Simulation summary

## ScRh3Si2 (Imma)
r2SCAN results
enthalpy of formation: -1.02 eV atom⁻¹